{"formula": "La3RuIn", "sg": "P63/mmc", "xc": "r2SCAN meta-GGA", "states at the Fermi level per eV per atom of its element (La 5d)": 0.48, "states at the Fermi level per eV per atom of its element (La 4f)": 0.051, "states at the Fermi level per eV per atom of its element (Ru 4d)": 0.20, "states at the Fermi level per eV per atom of its element (In 5s)": 0.009, "states at the Fermi level per eV per atom of its element (In 5p)": 0.48}
{"formula": "thorium sesquiselenide", "sg": "Pnma", "xc": "r2SCAN+rVV10", "states at the Fermi level per eV per atom of its element (Th 6d)": 0.63, "states at the Fermi level per eV per atom of its element (Th 5f)": 0.36, "states at the Fermi level per eV per atom of its element (Se 4p)": 0.047}